DFT results

rev-vdW-DF2//r²SCAN+rVV10 predicts that the etch step (*Ge)2(*SiCl)GeCl → (*Ge)2GeCl2 + *Si (Cl moving from its neighbour; once the site has reacted with 1 Cl2) on bare Si0.5Ge0.5(100) in the p(2×2) buckled-dimer reconstruction (1.22 nm² supercell) (remark: r2SCAN+rVV10 missed its lab check on barriers; one random arrangement of the alloy; other bonds change too; the product isn't quite the equation's) has a backward activation energy E_a,b of 1.48 eV.